Simulation summary

Compound	System	Theory	Remark	Radial distance R of the 4 nearest Te atoms from Zn [angstrom]	Longitudinal force constant ΦL(Zn–Te) for the 4 Te atoms nearest to Zn [eV/Å²]
zinc-blende CdTe	Zn substitutional on Cd (Zn_Cd), zero net charge	r²SCAN	a lower structure may have been missed; this charge state may not be the stable one	2.68	2.8